DFT results

compound, symmetry, method, remark, magnetization M [μB/atom]
Mg2O8Ru3, "C2/m, #12", r²SCAN+U, the magnetic order is undecided, 0.15
HfTa6Mo5, Immm, r²SCAN, -, 0.00
HO3Sb, "Fdd2, #43", r²SCAN, -, 0.00
Sb4Ta5, "I4/m, #87", r²SCAN, -, 0.00
HSY, "P-6m2, #187", r²SCAN, -, 0.00
GaHf4N2, "Cmcm, #63", r²SCAN, -, 0.00
Na2CdGe2S6, Cc, r²SCAN+rVV10, -, 0.00
As2BaNi2O8, "R-3, #148", r²SCAN+U, -, 0.00
BiSSc2, "R-3m, #166", r²SCAN, -, 0.00
KO6Se2Y, "Pnma, #62", r²SCAN, -, 0.00
O8V2W, "Cm, #8", r²SCAN, -, 0.00
AgIn3Zr4, "I4/mmm, #139", r²SCAN, -, 0.00
BCd2CuSe4, "I-4, #82", HSE, -, 0.00
CaLuHg6, P-6m2, r²SCAN, -, 0.00
Ba2O6SeSr, "Fm-3m, #225", r²SCAN, -, 0.00
Tl2Cu2ZrTe4, C2/m, r²SCAN+rVV10, -, 0.00
AlSn2Zr5, "I4/mcm, #140", GGA-PBEsol, -, 0.00
tin disulfide, "Fdd2, #43", HSE06+D3, -, 0.00
Ir2O9Sr3, "R-3c, #167", r²SCAN, -, 0.00
ordered Mg0.875Cd0.0625Zn0.0625O, "P4/mmm, #123", r²SCAN, -, 0.00
Ru2TaZn, "Fm-3m, #225", r²SCAN, -, 0.00
Ti5O, C2/c, r²SCAN, -, 0.00
BeMgP4Sn2, "I-4, #82", B3LYP, -, 0.00
Al3CaLiN4, "I41/a, #88", HSE, -, 0.00